First-principles data

crystal, symmetry, theory, vibrational free energy (50 K) [meV/atom], vibrational free energy (100 K) [meV/atom], vibrational free energy (200 K) [meV/atom], vibrational free energy (298 K) [meV/atom], vibrational free energy (600 K) [meV/atom], vibrational free energy (1000 K) [meV/atom]
rhombohedral Tl2Zr3OF12, R-3m, r2SCAN, 50, 46, 32, 9, -101, -305
Mg2InMoO6, P1, r2SCAN+U, 69, 68, 61, 46, -33, -194
NaFeF3, Pnma, r2SCAN+U, 43, 41, 27, 4, -107, -314
NaYO2, C2/c, r2SCAN, 53, 52, 42, 23, -72, -256
Mn2TiS4, Imma, r2SCAN, 37, 34, 19, -7, -128, -347
monoclinic AuCrS4, P2/m, r2SCAN, 44, 42, 28, 5, -105, -311
monoclinic K3Ca2UO6, C2/m, r2SCAN+U, 49, 47, 35, 14, -90, -286
triclinic Hg2Mo2O7, P-1, r2SCAN, 63, 60, 45, 23, -83, -277
Zr9Co7In14, Fm-3m, r2SCAN, 26, 21, -1, -35, -180, -434
tetragonal LaRh2B2C, I4/mmm, r2SCAN, 64, 61, 50, 30, -68, -253
RbDy2Cl7, Pnma, r2SCAN+rVV10, 27, 21, -2, -36, -185, -442
monoclinic Sr(H2PO2)2, C2/c, r2SCAN+rVV10, 145, 144, 136, 122, 56, -76